Calculations on Ti3PtSe8 (No. 164) with BEEF-vdW (remark: doubtful: it relaxed to a cell whose proportions differ from the given one's by over 8%) yield a ΔHf of -0.9 eV/atom. Calculations on CeCuGe (No. 194) with HSE yield a ΔHf of -1.0 eV/atom. With PET-OMAD-S (machine-learned potential), we obtain for ScAuSe2 (No. 160) a ΔHf of -1.0 eV/atom. With HSE, we obtain for Ti4MoAl (No. 123) a ΔHf of -0.1 eV/atom.